hybrid DFT (HSE06) predicts that ⅔ H + ⅓ I on Si(111) at −1.75% strain has a depth of the valence band maximum below the vacuum level of 5.23 eV and a vacuum level relative to the conduction band minimum of 4.29 eV.
DFT (PBE) predicts that cubic LaY3 (110) (Pm-3m) has a WF of 3.05 eV.
DFT (r2SCAN) gives cubic SrCaPd2 (110) (Fm-3m) a surface energy σ of 0.65 J/m².
DFT (r2SCAN) predicts that rhombohedral LiBa3Pd6Ag2 (R-3m) (spin polarization neglected) has a formation energy of -0.48 eV atom⁻¹.
DD-RSH-CAM, with the vacuum from r2SCAN+rVV10 predicts that cubic WSI (100) (F-43m) has a DD-RSH-CAM ionization potential of 5.16 eV and an electron affinity (EA) from the DD-RSH-CAM hybrid functional of 2.92 eV.
DFT (r2SCAN) gives C11H9O10 (R3) a magnetic moment of 0.00 μB/atom.
DFT (r2SCAN) predicts that Ru2Rh5Sn (P4/mmm) has a formation energy of -0.12 eV atom⁻¹.
r2SCAN+rVV10 predicts that monoclinic TaOI2 (C2/m) has a calculated smallest direct gap of 1.25 eV.
DFT (PBEsol) predicts that monoclinic LaSnTe3 (P2_1/c) has a calculated density of 6.94 g/cm3 and a DOS at E_F of 0.12 per eV per atom.
HSE06 with charged-cell correction predicts that 4H-SiC, doped with 10^20.4 cm⁻³ Al, grown at 2200 °C with anion share 1 and 10^−1 bar of hydrogen (remark: hydrogen from H2 or its compound with the anion, whichever gives it the lower chemical potential) has a thermal ionisation energy of the acceptor of 0.213 eV.
DFT (PBE) predicts that the TaC metal gate on 2.5 nm HfO2 over 0.5 nm SiO2 (cap plane: 1 Sc, oxygen plane: 3 C, contact plane: 2 W) has a separation work of 7.44 J/m².
DFT (r2SCAN) predicts that MoS2: monolayer MoS2 with 1 Ni and 3 O added, structure 7e9cc3 has an energy referenced to the starting point of -0.24 eV.
DFT (PBE) gives the O self-interstitial in monoclinic CsRb3Zn2O4 (Cm) a binding energy of a single interstitial O atom of 0.43 eV, a relaxation volume of one O interstitial of 30.4 Å^3 and a change in total magnetic moment of the cell on adding one O atom of 0.00 Bohr magnetons.
PBEsol ΔSCF gives monoclinic Ca2YF7 (C2) a ΔE_Stokes(Ce³⁺) of 1.14 eV.
BEEF-vdW predicts that interstitial H in Y2Ni2Sn (Immm) has a binding energy of a single interstitial H atom of 0.28 eV, a relaxation volume of one H interstitial of 5.4 Å^3 and a change in total magnetic moment of the cell on adding one H atom of 0.00 Bohr magnetons.
GW (G0W0@r2SCAN) gives monoclinic Ag2Si2O5 (Pc) (start: r²SCAN) a calculated band-gap energy of 3.59 eV.
r2SCAN-D4 gives CHA zeolite SiO2 containing 2 –CF2– linkages an E_b(H2O) of 47.4 kJ/mol and a calculated density of 1.64 g/cm3.
DFT (r2SCAN) predicts that orthorhombic Cr3GaB4 (Pmmm) (remark: the magnetic order is undecided) has a magnetic moment of 0.00 μB/atom.
r2SCAN+D4 gives GeTe (Pnma) a formation energy of -0.02 eV atom⁻¹. When GeTe (R3m) is measured, the formation enthalpy is -33.5 kJ/mol, or -0.174 eV/atom.
VASP (PBEsol with hybrid band edges) gives magnesium-doped GaP with a dopant concentration of 10^18.3 cm⁻³, annealed at 550 °C after growth at 720 °C, an anion share of 0.9 and a hydrogen partial pressure of 10^−1 bar a log₁₀ of the valence-band hole concentration in cm⁻³ of 17.82, a log10 of the compensating charge density in e/cm³ of 18.01 and a supersaturation of the dopant of 0.514 eV.
DFT (PBEsol) gives TiN on 1.9 nm HfO2 and 0.7 nm SiO2, oxygen plane with 3 N, contact plane with 4 Mo a separation work of 7.35 J/m².
DFT (PBEsol) gives Al4AsSb3 grown anion-first on GaIn3Sb4 that is strained by +0.6% an absolute strain in the barrier layer of 6.93 %.
VASP (RPBE) predicts that Pd(111) at +1% strain, 150 °C has a d-band center of -1.44 eV, a lowest second-layer exchange energy of 0.00 eV, a M-CO stretch of top-site CO of 443 1/cm and a thermal desorption temperature of 501 K.
DFT (r2SCAN) predicts that rhombohedral Zr2CSb2 (R-3m) has a formation energy of -0.68 eV atom⁻¹.
DFT (r2SCAN) gives Li2RhIr (P-3m1) (face: (0 0 1)) an area fraction of {001} facets in the Wulff shape of 21 %.
the study of a defect in HSE06 (on r2SCAN+rVV10's structures) predicts that Se on As's site in YSiAs2F13 (P1) has a HSE06 dopant donor ionization energy E_C − E_D of 4.07 eV, a HSE06 defect acceptor level above the VBM of 3.68 eV and a deepest defect energy level above the VBM or below the CBM, whichever is closer (DFT-HSE06) of 3.35 eV.
DFT (r2SCAN) predicts that ZrO2: monoclinic ZrO2 with 1 C and 1 Y added, and 1 Zr removed, in charge state −1, structure a8faf2 has an energy referenced to the starting point of -0.53 eV.
DFT (r2SCAN) predicts that tetragonal Y2Th2Ni8H (P-4m2) (spin polarization neglected) has a volume of 15.9 Å3/atom.
DFT (r2SCAN) gives tetragonal UZrSi (111) (P4/nmm) a WF of 3.79 eV.
r2SCAN+rVV10 gives LiOH (P-3m1) a magnetic moment of 0.00 μB/atom.
DFT (PBEsol) predicts that a (111) diamond face strained by −1% with hydrogen on two thirds of its sites and OH on the rest has a surface grafting energy of 0.309 eV per site.
r2SCAN+rVV10 gives cubic LiMgPdSb (F-43m) a volume of 17.0 Å3/atom.